| Compound | Space group | Functional | Formation energy from the elements [eV atom⁻¹] |
|---|---|---|---|
| tetragonal Rh<sub>2</sub>Mg<sub>9</sub>Ba | I4<sub>1</sub>/amd | r2SCAN | -0.25 |
| orthorhombic Re<sub>4</sub>ThP<sub>2</sub> | Cmmm | r2SCAN | -0.65 |
| tetragonal InNb<sub>3</sub>Ta<sub>2</sub> | P4/mmm | r2SCAN | -0.03 |
| Hf2Rh3 | C2/m | r2SCAN | -0.95 |
| LiRh2Ge | Fm-3m | r2SCAN | -0.67 |
| tetragonal Ga<sub>3</sub>CuBa | I4mm | r2SCAN | -0.39 |
| Ba3MgNp2O9 | P-3m1 | r2SCAN | -3.26 |
| monoclinic Tm<sub>2</sub>NdRb<sub>3</sub>Se<sub>6</sub> | C2/m | r²SCAN+rVV10 | -2.02 |